First-principles data

At the HSE06 hybrid DFT level, AlGa3S2Te4 (space group P1) (remark: doubtful: it includes the strain energy of another functional's geometry) shows a ΔH_mix relative to Ga2STe2 (Imm2) and Al2STe2 (Imm2) of 1.054 meV/atom.